Simulation summary

BiSb3Se2Te4 in Cm by PET-MAD-S 1.6+D3(BJ) (machine-learned potential) → V/N 31.4 Å³/atom
GaAl₃O₆ in R-3, #148, Ge at the Ga position, 1 of 4 replaced by PBE → total spin magnetic moment of the cell 0.966 Bohr magnetons, largest on-site spin moment 0.332 Bohr magnetons